DFT results

HSE06 run on ordered MgSn0.5Si0.5N2 (Pm) (remark: doubtful: it includes the strain energy of another functional's geometry) finished: energy of mixing from MgSnN2 and MgSiN2 in the R3m structure = 21.90 meV/atom